Compound, Space group, Case, Method, Remark, Result
Sc6O, #162, "ε = -4.5% along [0001], all other strain components zero", SevenNet-l3i5 (machine-learned potential), -, E_strain 21.96 meV atom⁻¹; applied uniaxial stress (σ > 0 for tension) -7.179 GPa
NbAgAu3, Cm, -, r²SCAN, -, average nearest-neighbor distance around Au (CN = 12) 2.911 Å; average nearest-neighbor distance around Ag (CN = 12) 2.913 Å
KCaP, #129, -, PET-MAD-S 1.6 (machine-learned potential), -, B_0 34 GPa
Sr2MgPbTe4, #10, -, GGA-PBEsol, -, average electron effective mass 0.32 mₑ
RbLiCu2Br4, #23, -, HSEsol, -, volume 28.7 A^3/atom
Ba2Al7Sn, #115, -, GGA-PBEsol, -, room-temperature resistivity 19.4 μΩ cm
CsCaP, #129, "(001) biaxial strain, ε = -1%", PET-OMat-S (machine-learned potential), -, E_strain 0.976 meV atom⁻¹; ⟨σ_∥⟩ (tension positive) -0.434 GPa
Al3NPSb, #156, cell parameters taken from Ga3NPSb, MS1, doubtful, density of states within about 0.2 eV of the Fermi energy 0.142 states/eV per atom
Mg3HgZn2Te6, #156, -, GGA-PBEsol, -, lowest Γ-point phonon frequency excluding acoustic modes (imaginary reported as negative) 17.15 cm^-1
Sr2SSe, #123, -, PBEsol+D3(BJ), -, volume 27.3 A^3/atom
InSiS3, #162, "(0001) biaxial strain, ε = +1%", r2SCAN+D3(BJ), -, volume 22.1 A^3/atom
CoSi2 (cobalt disilicide), #140, at 1.5 GPa, HSE, -, lowest Γ-point phonon frequency excluding acoustic modes (imaginary reported as negative) 201.0 cm^-1